Task: estimate the rev-vdW-DF2 result for the reaction Ru(hfac)2(CO)2* + O* → Ru(CF3C(O)CC(CF3)O)(hfac)(CO)2* + OH* on Ru(0001) (hfac: hexafluoroacetylacetonate).
Answer: C-H bond length in the transition state (breaking bond) 1.57 Å, d(H–O) at the transition state for the incipient bond 1.14 Å, absolute value of the transition-state imaginary frequency, frozen slab 994 cm^-1, transition-state net Bader charge of the adsorbate -2.43 e and change in forward activation energy on including zero-point energy -0.16 eV

Task: estimate the rev-vdW-DF2 result for CH3CH2C(C)O* → CH3CHC(C)O* + H* on Mo(321).
Answer: C-H bond length in the transition state (breaking bond) 1.47 Å, absolute value of the transition-state imaginary frequency, frozen slab 819 cm^-1, transition-state net Bader charge of the adsorbate -1.64 e and change in forward activation energy on including zero-point energy -0.16 eV